HSE06-D3(BJ)//r2SCAN+rVV10 with a ωB97M-V cluster correction gives the reaction B(CH3)3(g) → B(CH3)2* + CH3* (dissociative adsorption) at the two atoms of one dimer (bare Si and bare Si) on Si(001) 2x1 (rest of the surface covered with H) (2.36 nm² cell) (remark: not checked against measurements) an adsorption energy before reaction (negative if bound) of -0.37 eV and a reaction energy (from the separated reactants to the product) of -2.27 eV.
r2SCAN+rVV10 gives the ligand transfer F* + SOCl2 → Cl* + SOFCl, which hands Cl to a top Si atom (originally bonded to 3 O and 1 F) on α-cristobalite SiO$_{2}$(101) with an F coverage of 4.9 nm⁻² (1.63 nm² cell) (remark: not checked against measurements) an adsorption energy before reaction (negative if bound) of -0.36 eV, a reaction energy (from the separated reactants to the separated products) of 0.48 eV, a reaction energy (from the separated reactants to the adsorbed products, before desorption) of 0.28 eV and a desorption energy of the gaseous product of 0.20 eV.
HSE06-D3(BJ)//r2SCAN+rVV10 predicts that the reaction SiH2Cl2(g) → SiH2Cl* + Cl* (dissociative adsorption; SiH2Cl goes to the C atom and Cl to the Si atom) at an atom of a step's edge and a top atom bonded to it (bare C and bare Si) on otherwise hydrogen-covered (0001) face of 4H-SiC with bilayer steps (2.62 nm² cell) (remark: not checked against measurements) has an adsorption energy before reaction (negative if bound) of -0.60 eV and a reaction energy (from the separated reactants to the product) of -3.10 eV.
rev-vdW-DF2//r2SCAN+rVV10 gives the etch step CH2F2(g) → CH2F (on 1 N) + F (on 1 Ga) (CH2F2 breaking its C-F bond) on bare GaN(10-10) (0.99 nm² cell) (remark: not checked against measurements) an adsorption energy before reaction (negative if bound) of -0.53 eV and a reaction energy (from the separated reactants to the product) of -2.46 eV.
rev-vdW-DF2//r2SCAN+rVV10 gives the etch step (*Ge)2(*SiH)GeH + HF(g) → (*Ge)2GeHF + *SiH2 (HF breaking the Ge-Si dimer bond) on Si0.5Ge0.5(100)-(2×1), with one H on each dimer atom (1.22 nm² cell) (remark: not checked against measurements; one random arrangement of the alloy) an adsorption energy before reaction (negative if bound) of -0.13 eV and a reaction energy (from the separated reactants to the product) of -0.44 eV.
HSE06-D3(BJ)//r2SCAN+rVV10 predicts that the reaction N-H* + HfCl4 → N-HfCl3* + HCl (first ligand exchange) on amorphous Si3N4 with 4.3 NH2 and 4.3 NH per nm² (1.16 nm² cell) (remark: not checked against measurements; one patch of a glass that a learned potential made) has an adsorption energy before reaction (negative if bound) of -2.35 eV.
r2SCAN+rVV10 gives the reaction SiH2Cl2(g) + Cl* → H* + SiHCl3(g) (exchange with a surface group; the two bonds swap partners) at a surface Ge atom on Cl-covered Ge(110) (1.36 nm² cell) (remark: not checked against measurements; includes the strain of a crowded layer) an adsorption energy before reaction (negative if bound) of -0.33 eV, a reaction energy (from the separated reactants to the separated products) of -0.71 eV, a reaction energy (from the separated reactants to the adsorbed products, before desorption) of -1.03 eV and a desorption energy of the gaseous product of 0.32 eV.